Calculated properties

Q: What does MS2 give for AlGaN2 (space group R3m)?
A: The volume is 10.8 Å³/atom.

Task: estimate the PBEsol result for MoMnFeAl (space group P4mm) (+3.6% biaxial strain in the (100) plane, other dimensions held).
Answer: calculated band gap 0.00 eV

Q: What does PET-OMAD-S (machine-learned potential) give for Al2B4N5P (space group R3) (remark: without LO-TO splitting)?
A: The top optical phonon is 1203 cm-1.

Q: What does LDA give for CuNiIr (space group I4mm) (external pressure of 7.5 GPa)?
A: The density of states within about 0.2 eV of the Fermi level is 1.194 states/eV per atom and the mean Fermi velocity is 2.841 10⁵ m/s.

Q: What does MACE-MPA-0 (machine-learned potential) give for Ba2Cu3S5 (space group Cmmm)?
A: The volume is 24.4 Å³/atom.

Task: estimate the HSE06 result for W4Se5Te3 (space group P3m1) (+2% uniaxial strain along [1-100]).
Answer: calculated band gap 0.71 eV

Task: estimate the WC result for hexagonal InNi3 (uniaxial strain ε = -0.8% along [1-100]).
Answer: density of states within about 0.2 eV of the Fermi level 1.106 states/eV per atom, spin polarisation near the Fermi level -40.81 % and largest spin moment on one atom 0.193 μB

Task: estimate the PBEsol result for Mg2SrN2 (space group P-3m1) (uniaxial strain ε = -1.5% along [1-100]).
Answer: energy relative to the unstrained cell 1.815 meV/atom and uniaxial stress, positive in tension -2.560 GPa

Q: What does r2SCAN give for InIr2Sc3 (space group P4/mmm)?
A: The density of states within about 0.2 eV of the Fermi level is 0.339 states/eV per atom, the Drude plasma energy (mean over directions) is 3.727 eV, the Drude plasma energy (in the basal plane) is 3.430 eV, the Drude plasma energy (along c) is 4.260 eV, the resistivity times mean free path, ρλ (mean over directions) is 21.42 10⁻¹⁶ Ω m² and the resistivity times mean free path, ρλ (in the basal plane) is 26.40 10⁻¹⁶ Ω m².

Q: What does HISS give for ZnMg3Se3Te (space group Pm)?
A: The calculated band gap is 3.27 eV.

Task: estimate the MGGAC result for VTi3Zr2O2 (space group Imm2) (uniaxial strain ε = -2.4% along [010]).
Answer: density of states within about 0.2 eV of the Fermi level 0.563 states/eV per atom

Task: estimate the r2SCAN result for CdAg2GeTe3Se (space group Cm).
Answer: mean distance from Te to its 4 nearest neighbours 2.757 Å and mean distance from Se to its 4 nearest neighbours 2.603 Å